Simulation summary

When a free-standing (001) film of 6 cation layers cut from monoclinic (P21/c) ZrO2 (with 1 × (O replaced by NH) on each face per 27 Å² cell) is calculated with r2SCAN+rVV10 (remark: not checked against measurements), the surface stress along the cell's 5.13 Å edge (positive if tensile) is 2.05 N/m, the surface stress perpendicular to the cell's 5.13 Å edge (positive if tensile) is 4.30 N/m and the magnitude of the shear surface stress along the cell's 5.13 Å edge is 4.85 N/m.